We ran r2SCAN on ZnNi$_4$V (C2/m) and found that its unscreened plasma energy of the conduction electrons is 4.35 eV, its lowest principal unscreened plasma frequency is 3.29 eV, its lowest plasmon frequency is 12.65 eV, its −Re(ε)/Im(ε) at a wavelength of 633 nm is 0.25, its opaque-surface solar absorptance α$_{sol}$ is 32 % and its visible light transmittance of a 10 nm film is 13 %.

We ran r2SCAN on Pt$_2$Sr$_2$Ba (P4/mbm) and found that its unscreened plasma energy of the conduction electrons is 2.00 eV, its lowest principal unscreened plasma frequency is 1.78 eV, its lowest plasmon frequency is 6.47 eV, its opaque-surface solar absorptance α$_{sol}$ is 51 %, its visible light transmittance of a 10 nm film is 30 % and its bandwidth of hyperbolic dispersion is 0.00 eV.

When In$_5$ZnSe$_8$ (F$\bar{4}$3m) is calculated with r2SCAN+rVV10, the unscreened plasma energy of the conduction electrons is 2.87 eV, the lowest plasmon frequency is 1.09 eV, the transparency bandwidth above the plasmon resonance is 1.07 eV, the opaque-surface solar absorptance α$_{sol}$ is 70 %, the visible light transmittance of a 10 nm film is 75 % and the average interband contribution to Im(ε) in the 800–2500 nm range is 0.75.

When A15 Mo3Pt (Pm-3n) is calculated with r2SCAN, the unscreened plasma energy of the conduction electrons is 4.79 eV, the lowest plasmon frequency is 11.14 eV, the −Re(ε)/Im(ε) at a wavelength of 633 nm is 0.20, the opaque-surface solar absorptance α$_{sol}$ is 30 %, the visible light transmittance of a 10 nm film is 9 % and the average interband contribution to Im(ε) in the 800–2500 nm range is 74.

When CH$_3$NH$_3$InI$_3$ (Pm) is calculated with r2SCAN+rVV10, the unscreened plasma energy of the conduction electrons is 2.80 eV, the lowest principal unscreened plasma frequency is 2.08 eV, the lowest plasmon frequency is 1.41 eV, the onset of interband transitions is 2.12 eV, the transparency bandwidth above the plasmon resonance is 0.71 eV and the opaque-surface solar absorptance α$_{sol}$ is 72 %.

When Al$_2$FeMn (Pmmm) is calculated with r2SCAN, the unscreened plasma energy of the conduction electrons is 3.31 eV, the lowest principal unscreened plasma frequency is 2.73 eV, the lowest plasmon frequency is 18.00 eV, the opaque-surface solar absorptance α$_{sol}$ is 49 %, the visible light transmittance of a 10 nm film is 25 % and the bandwidth of hyperbolic dispersion is 0.00 eV.

We ran r2SCAN on Pt$_6$CrTi (P4/mmm) and found that its unscreened plasma energy of the conduction electrons is 3.98 eV, its lowest principal unscreened plasma frequency is 3.72 eV, its −Re(ε)/Im(ε) at a wavelength of 633 nm is 0.03, its opaque-surface solar absorptance α$_{sol}$ is 36 %, its visible light transmittance of a 10 nm film is 12 % and its bandwidth of hyperbolic dispersion is 0.00 eV.

When CuCaP (I4$_1$md) is calculated with r2SCAN, the unscreened plasma energy of the conduction electrons is 1.82 eV, the lowest principal unscreened plasma frequency is 1.62 eV, the lowest plasmon frequency is 0.54 eV, the onset of interband transitions is 1.38 eV, the transparency bandwidth above the plasmon resonance is 0.83 eV and the opaque-surface solar absorptance α$_{sol}$ is 62 %.

We ran r2SCAN+rVV10 on BaAl (P63/mmc) and found that its unscreened plasma energy of the conduction electrons is 1.56 eV, its lowest principal unscreened plasma frequency is 1.47 eV, its lowest plasmon frequency is 9.13 eV, its −Re(ε)/Im(ε) at a wavelength of 633 nm is 0.17, its opaque-surface solar absorptance α$_{sol}$ is 53 % and its visible light transmittance of a 10 nm film is 42 %.

When AgBa$_4$P (P4/mmm) is calculated with r2SCAN, the unscreened plasma energy of the conduction electrons is 2.13 eV, the lowest principal unscreened plasma frequency is 1.66 eV, the lowest plasmon frequency is 8.33 eV, the opaque-surface solar absorptance α$_{sol}$ is 60 %, the visible light transmittance of a 10 nm film is 60 % and the bandwidth of hyperbolic dispersion is 0.00 eV.

When GaZn$_4$Ag (C2/m) is calculated with r2SCAN, the unscreened plasma energy of the conduction electrons is 8.12 eV, the lowest principal unscreened plasma frequency is 7.89 eV, the lowest plasmon frequency is 12.05 eV, the −Re(ε)/Im(ε) at a wavelength of 633 nm is 1.0, the opaque-surface solar absorptance α$_{sol}$ is 20 % and the visible light transmittance of a 10 nm film is 13 %.

When Bi$_2$Au$_2$Ba (P2$_1$/m) is calculated with r2SCAN+rVV10, the unscreened plasma energy of the conduction electrons is 3.64 eV, the lowest principal unscreened plasma frequency is 1.68 eV, the lowest plasmon frequency is 10.73 eV, the opaque-surface solar absorptance α$_{sol}$ is 46 %, the visible light transmittance of a 10 nm film is 27 % and the bandwidth of hyperbolic dispersion is 0.00 eV.

We ran r2SCAN on VWPd6 (P-6m2) and found that its unscreened plasma energy of the conduction electrons is 3.80 eV, its lowest principal unscreened plasma frequency is 2.23 eV, its lowest plasmon frequency is 8.93 eV, its opaque-surface solar absorptance α$_{sol}$ is 36 %, its visible light transmittance of a 10 nm film is 12 % and its bandwidth of hyperbolic dispersion is 0.00 eV.

We ran r2SCAN+rVV10 on BiSnAu$_2$Ba (I$\bar{4}$m2) and found that its unscreened plasma energy of the conduction electrons is 4.12 eV, its lowest principal unscreened plasma frequency is 3.23 eV, its lowest plasmon frequency is 11.22 eV, its −Re(ε)/Im(ε) at a wavelength of 633 nm is 0.65, its opaque-surface solar absorptance α$_{sol}$ is 37 % and its visible light transmittance of a 10 nm film is 44 %.

We ran r2SCAN on FeTiHf (Imma) and found that its unscreened plasma energy of the conduction electrons is 2.86 eV, its lowest principal unscreened plasma frequency is 2.35 eV, its lowest plasmon frequency is 8.72 eV, its opaque-surface solar absorptance α$_{sol}$ is 40 %, its visible light transmittance of a 10 nm film is 17 % and its bandwidth of hyperbolic dispersion is 0.00 eV.

We ran r2SCAN on ZnCuLa$_2$ (P4/mmm) and found that its unscreened plasma energy of the conduction electrons is 4.39 eV, its lowest principal unscreened plasma frequency is 4.32 eV, its lowest plasmon frequency is 11.59 eV, its −Re(ε)/Im(ε) at a wavelength of 633 nm is 0.22, its opaque-surface solar absorptance α$_{sol}$ is 39 % and its visible light transmittance of a 10 nm film is 26 %.

When Ni$_2$ZnSe$_3$ (P$\bar{3}$m1) is calculated with r2SCAN, the unscreened plasma energy of the conduction electrons is 2.66 eV, the lowest principal unscreened plasma frequency is 2.37 eV, the lowest plasmon frequency is 19.76 eV, the opaque-surface solar absorptance α$_{sol}$ is 45 %, the visible light transmittance of a 10 nm film is 23 % and the bandwidth of hyperbolic dispersion is 0.00 eV.

When Ga$_3$AgCa$_3$ (C2/m) is calculated with r2SCAN, the unscreened plasma energy of the conduction electrons is 3.10 eV, the lowest principal unscreened plasma frequency is 2.35 eV, the lowest plasmon frequency is 12.00 eV, the −Re(ε)/Im(ε) at a wavelength of 633 nm is 0.44, the opaque-surface solar absorptance α$_{sol}$ is 41 % and the visible light transmittance of a 10 nm film is 33 %.

When Zn$_3$NiCa$_3$ (C2/m) is calculated with r2SCAN, the unscreened plasma energy of the conduction electrons is 3.50 eV, the lowest principal unscreened plasma frequency is 2.71 eV, the lowest plasmon frequency is 11.05 eV, the −Re(ε)/Im(ε) at a wavelength of 633 nm is 0.76, the opaque-surface solar absorptance α$_{sol}$ is 31 % and the visible light transmittance of a 10 nm film is 36 %.

When Ac2H5 (I41/amd) is calculated with r2SCAN, the unscreened plasma energy of the conduction electrons is 2.42 eV, the lowest principal unscreened plasma frequency is 1.97 eV, the lowest plasmon frequency is 8.59 eV, the opaque-surface solar absorptance α$_{sol}$ is 72 %, the visible light transmittance of a 10 nm film is 62 % and the bandwidth of hyperbolic dispersion is 0.08 eV.

When Ba2Pd3As3 (Immm) is calculated with r2SCAN, the unscreened plasma energy of the conduction electrons is 3.24 eV, the lowest principal unscreened plasma frequency is 2.64 eV, the lowest plasmon frequency is 12.36 eV, the opaque-surface solar absorptance α$_{sol}$ is 55 %, the visible light transmittance of a 10 nm film is 40 % and the bandwidth of hyperbolic dispersion is 0.00 eV.

We ran r2SCAN on Ga$_2$NbHf (Amm2) and found that its unscreened plasma energy of the conduction electrons is 4.12 eV, its lowest principal unscreened plasma frequency is 3.80 eV, its lowest plasmon frequency is 17.27 eV, its opaque-surface solar absorptance α$_{sol}$ is 49 %, its visible light transmittance of a 10 nm film is 28 % and its bandwidth of hyperbolic dispersion is 0.00 eV.

We ran r2SCAN on Mg4Ga2N (I41/amd) and found that its unscreened plasma energy of the conduction electrons is 3.84 eV, its lowest principal unscreened plasma frequency is 2.05 eV, its lowest plasmon frequency is 13.36 eV, its opaque-surface solar absorptance α$_{sol}$ is 45 %, its visible light transmittance of a 10 nm film is 15 % and its bandwidth of hyperbolic dispersion is 0.20 eV.

We ran r2SCAN on ZrMg$_6$Sc$_2$ (P6/mmm) and found that its unscreened plasma energy of the conduction electrons is 4.19 eV, its lowest principal unscreened plasma frequency is 3.41 eV, its lowest plasmon frequency is 3.20 eV, its transparency bandwidth above the plasmon resonance is 0.00 eV, its −Re(ε)/Im(ε) at a wavelength of 633 nm is 0.67 and its opaque-surface solar absorptance α$_{sol}$ is 35 %.

We ran r2SCAN on SnMg$_7$ (I4/mmm) and found that its unscreened plasma energy of the conduction electrons is 6.89 eV, its lowest principal unscreened plasma frequency is 6.51 eV, its lowest plasmon frequency is 11.66 eV, its −Re(ε)/Im(ε) at a wavelength of 633 nm is 1.6, its opaque-surface solar absorptance α$_{sol}$ is 17 % and its visible light transmittance of a 10 nm film is 19 %.

When CoNbTa (Fmmm) is calculated with r2SCAN, the unscreened plasma energy of the conduction electrons is 3.55 eV, the lowest principal unscreened plasma frequency is 3.40 eV, the lowest plasmon frequency is 20.62 eV, the −Re(ε)/Im(ε) at a wavelength of 633 nm is 0.10, the opaque-surface solar absorptance α$_{sol}$ is 36 % and the visible light transmittance of a 10 nm film is 16 %.

When Ru$_2$Tb$_3$Ge$_3$ (Cmcm) is calculated with r2SCAN, the unscreened plasma energy of the conduction electrons is 2.17 eV, the lowest principal unscreened plasma frequency is 1.74 eV, the lowest plasmon frequency is 16.65 eV, the opaque-surface solar absorptance α$_{sol}$ is 51 %, the visible light transmittance of a 10 nm film is 32 % and the bandwidth of hyperbolic dispersion is 0.00 eV.

We ran r2SCAN on ZnCu$_4$Y$_2$Ge$_3$ (P$\bar{4}$m2) and found that its unscreened plasma energy of the conduction electrons is 4.96 eV, its lowest principal unscreened plasma frequency is 4.45 eV, its lowest plasmon frequency is 15.22 eV, its −Re(ε)/Im(ε) at a wavelength of 633 nm is 0.00, its opaque-surface solar absorptance α$_{sol}$ is 41 % and its visible light transmittance of a 10 nm film is 32 %.

We ran r2SCAN on GaInPt$_6$Ba$_2$ (R$\bar{3}$m) and found that its unscreened plasma energy of the conduction electrons is 2.37 eV, its lowest principal unscreened plasma frequency is 1.21 eV, its lowest plasmon frequency is 10.16 eV, its −Re(ε)/Im(ε) at a wavelength of 633 nm is 0.15, its opaque-surface solar absorptance α$_{sol}$ is 44 % and its visible light transmittance of a 10 nm film is 29 %.

We ran r2SCAN on V$_4$Nb$_2$Si$_3$C$_3$ (C2/c) and found that its unscreened plasma energy of the conduction electrons is 3.16 eV, its lowest principal unscreened plasma frequency is 2.28 eV, its lowest plasmon frequency is 21.90 eV, its opaque-surface solar absorptance α$_{sol}$ is 44 %, its visible light transmittance of a 10 nm film is 26 % and its bandwidth of hyperbolic dispersion is 0.00 eV.

When Al$_2$Ca$_2$BaGe$_2$ (Immm) is calculated with r2SCAN, the unscreened plasma energy of the conduction electrons is 2.47 eV, the lowest principal unscreened plasma frequency is 0.88 eV, the lowest plasmon frequency is 0.76 eV, the transparency bandwidth above the plasmon resonance is 0.00 eV, the opaque-surface solar absorptance α$_{sol}$ is 59 % and the visible light transmittance of a 10 nm film is 29 %.

We ran r2SCAN on Pt$_4$TaHf (C2/m) and found that its unscreened plasma energy of the conduction electrons is 4.70 eV, its lowest principal unscreened plasma frequency is 3.94 eV, its lowest plasmon frequency is 12.06 eV, its opaque-surface solar absorptance α$_{sol}$ is 52 %, its visible light transmittance of a 10 nm film is 29 % and its bandwidth of hyperbolic dispersion is 0.00 eV.